{"compound": "amorphous SiO₂ surface at a coverage of 4.1 F atoms per nm²", "system": "surface O atom (bonded to 2 Si, and to Al of the adsorbate; 0.6 Å below the adsorbate-free surface's top heavy atom) beside intact adsorbed AlCl3, surface coverage 0.69 nm⁻²", "method": "r²SCAN ΔSCF on r²SCAN+rVV10 geometries", "remark": "its lab check passed, but had no case like this; one small patch, and a learned potential made the glass; the surface is metastable, as it has a lower form", "binding energy E_b of the oxygen 1s level with respect to the vacuum level of the surface without adsorbates (calibrated to one measured line) [eV]": 539.96, "O 1s chemical shift referenced to the substrate's own O 1s line [eV]": 1.16, "initial-state contribution to the O 1s core-level shift relative to the substrate peak [eV]": 1.32, "screening component of the substrate-referenced oxygen 1s binding-energy shift [eV]": -0.16}
{"compound": "hydroxylated m-HfO₂(1̄11) slab with 2.3 singly coordinated and 2.3 bridge-bonded OH groups per nm² of surface", "system": "surface O atom (bonded to 3 Hf, and to Mo of the adsorbate; 1.6 Å below the adsorbate-free surface's top heavy atom) beside the adsorbed product of the step O-H* + O-MoO2Cl* → (O)2MoO2* + HCl (earlier: MoO2Cl2 binds at O-H and loses Cl as HCl), surface coverage 0.76 nm⁻²", "method": "PBEsol ΔSCF on r²SCAN+rVV10 geometries", "remark": "its lab check passed, but had no case like this; the product may have lower forms", "binding energy E_b of the oxygen 1s level with respect to the vacuum level of the surface without adsorbates (calibrated to one measured line) [eV]": 534.86, "O 1s chemical shift referenced to the substrate's own O 1s line [eV]": -0.49}
{"compound": "hydroxyl-terminated alpha-Al₂O₃(0001) with 5.1 terminal and 5.1 bridging OH groups per square nanometer", "system": "surface O atom (bonded to H, and to Si of the adsorbate; accepting an H bond from O, donating an H bond to O; 0.3 Å above the adsorbate-free surface's top heavy atom) beside reacted SiH2Cl2 (split into ClH3OSi (with OH from the slab, with no bond to the surface) and Cl (on Al)), surface coverage 0.73 nm⁻²", "method": "r²SCAN ΔSCF on r²SCAN+rVV10 geometries", "remark": "its lab check passed, but had no case like this; other products may be lower", "binding energy E_b of the oxygen 1s level with respect to the vacuum level of the surface without adsorbates (calibrated to one measured line) [eV]": 537.62, "O 1s chemical shift referenced to the substrate's own O 1s line [eV]": 1.09, "initial-state contribution to the O 1s core-level shift relative to the substrate peak [eV]": 0.54, "screening component of the substrate-referenced oxygen 1s binding-energy shift [eV]": 0.55}